* LiScGeO4 (Pnma): r2SCAN mean Li on-site force constant 41 N/m, mean Sc on-site force constant 254 N/m, mean Ge on-site force constant 594 N/m, mean O on-site force constant 241 N/m
* HP-Bi2O3 (P31c): r2SCAN mean Bi on-site force constant 208 N/m, mean O on-site force constant 129 N/m
* MnSeO₃ (#14): r2SCAN+U mean Mn on-site force constant 132 N/m, mean Se on-site force constant 554 N/m, mean O on-site force constant 223 N/m
* MgRu₂O₆ (#150): r2SCAN mean Mg on-site force constant 206 N/m, mean Ru on-site force constant 454 N/m, mean O on-site force constant 218 N/m
* tavorite-type LiNi(SO₄)F: r2SCAN+U mean Li on-site force constant 61 N/m, mean Ni on-site force constant 214 N/m, mean S on-site force constant 1237 N/m, mean O on-site force constant 370 N/m, mean F on-site force constant 141 N/m
* orthoferrite TbFeO₃: r2SCAN+U mean Tb on-site force constant 221 N/m, mean Fe on-site force constant 255 N/m, mean O on-site force constant 180 N/m
* Rb₈I₄Br₃Cl (#166): r2SCAN+rVV10 mean Rb on-site force constant 28 N/m, mean I on-site force constant 29 N/m, mean Br on-site force constant 28 N/m, mean Cl on-site force constant 22 N/m
* PrCr2Si2C (P4/mmm): r2SCAN mean Pr on-site force constant 150 N/m, mean Cr on-site force constant 200 N/m, mean Si on-site force constant 141 N/m, mean C on-site force constant 197 N/m
* Ca₃Se₂S (#71): r2SCAN+rVV10 mean Ca on-site force constant 85 N/m, mean Se on-site force constant 94 N/m, mean S on-site force constant 84 N/m
* UB4O8 (C2/c): r2SCAN+U mean U on-site force constant 275 N/m, mean B on-site force constant 510 N/m, mean O on-site force constant 396 N/m
* Cs₂V₂O₆·H₂O (#57): r2SCAN mean Cs on-site force constant 29 N/m, mean V on-site force constant 803 N/m, mean O on-site force constant 293 N/m, mean H on-site force constant 269 N/m
* MgInSb (#62): r2SCAN+rVV10 mean Mg on-site force constant 57 N/m, mean In on-site force constant 36 N/m, mean Sb on-site force constant 82 N/m
* LaRhGe₂ (#63): r2SCAN mean La on-site force constant 90 N/m, mean Rh on-site force constant 165 N/m, mean Ge on-site force constant 116 N/m
* Sr₃CoScO₆ (#167): r2SCAN+U mean Sr on-site force constant 136 N/m, mean Co on-site force constant 443 N/m, mean Sc on-site force constant 288 N/m, mean O on-site force constant 172 N/m
* BaZnGe (#194): r2SCAN mean Ba on-site force constant 53 N/m, mean Zn on-site force constant 72 N/m, mean Ge on-site force constant 81 N/m
* Sr₂Cu₂TeO₆Br₂ (#14): r2SCAN mean Sr on-site force constant 78 N/m, mean Cu on-site force constant 214 N/m, mean Te on-site force constant 697 N/m, mean Br on-site force constant 43 N/m, mean O on-site force constant 215 N/m
* Fe₂(C₂O₄)(HPO₄)₂·2H₂O (#2): r2SCAN+U+rVV10 mean Fe on-site force constant 286 N/m, mean H on-site force constant 243 N/m, mean C on-site force constant 898 N/m, mean P on-site force constant 1015 N/m, mean O on-site force constant 431 N/m
* Zn2SnGeN4 (I-4): r2SCAN mean Zn on-site force constant 153 N/m, mean Sn on-site force constant 377 N/m, mean Ge on-site force constant 421 N/m, mean N on-site force constant 279 N/m
* Ag2(NH3)4SO4 (P-421c): r2SCAN+rVV10 mean Ag on-site force constant 141 N/m, mean O on-site force constant 341 N/m, mean N on-site force constant 815 N/m, mean H on-site force constant 263 N/m, mean S on-site force constant 1201 N/m
* MoP2 (Cmc21): r2SCAN mean Mo on-site force constant 334 N/m, mean P on-site force constant 227 N/m
* Nb₄Co₅Bi₅ (#82): r2SCAN mean Nb on-site force constant 197 N/m, mean Co on-site force constant 184 N/m, mean Bi on-site force constant 188 N/m
* Bi2MnTiO6 (R3): r2SCAN+U mean Bi on-site force constant 178 N/m, mean Mn on-site force constant 147 N/m, mean Ti on-site force constant 333 N/m, mean O on-site force constant 152 N/m
* herbertsmithite (Cu₃Zn(OH)₆Cl₂): r2SCAN mean Cu on-site force constant 204 N/m, mean Zn on-site force constant 140 N/m, mean O on-site force constant 392 N/m, mean H on-site force constant 254 N/m, mean Cl on-site force constant 52 N/m
* Mg2MnIn3S8 (C2/m): r2SCAN mean Mg on-site force constant 95 N/m, mean Mn on-site force constant 127 N/m, mean In on-site force constant 127 N/m, mean S on-site force constant 118 N/m
* YBiS₃ (#11): r2SCAN+rVV10 mean Y on-site force constant 128 N/m, mean Bi on-site force constant 123 N/m, mean S on-site force constant 96 N/m
* BaSrFe₄O₈ (#162): r2SCAN+U mean Ba on-site force constant 55 N/m, mean Sr on-site force constant 115 N/m, mean Fe on-site force constant 355 N/m, mean O on-site force constant 200 N/m
* LaPtAlO6 (P312): r2SCAN mean La on-site force constant 104 N/m, mean Pt on-site force constant 755 N/m, mean Al on-site force constant 260 N/m, mean O on-site force constant 204 N/m
* BaCoV₂O₈ (#147): r2SCAN+U mean Ba on-site force constant 66 N/m, mean Co on-site force constant 504 N/m, mean V on-site force constant 724 N/m, mean O on-site force constant 242 N/m
* SrScO(AsO₄) (#15): r2SCAN mean Sr on-site force constant 117 N/m, mean Sc on-site force constant 250 N/m, mean As on-site force constant 780 N/m, mean O on-site force constant 238 N/m
* KOH·H2O (P21/c): r2SCAN mean K on-site force constant 40 N/m, mean O on-site force constant 384 N/m, mean H on-site force constant 226 N/m
* NdSe₂ (#14): r2SCAN+rVV10 mean Nd on-site force constant 109 N/m, mean Se on-site force constant 98 N/m
* CoInGaO₄ (#74): r2SCAN+U mean Co on-site force constant 176 N/m, mean In on-site force constant 309 N/m, mean Ga on-site force constant 300 N/m, mean O on-site force constant 205 N/m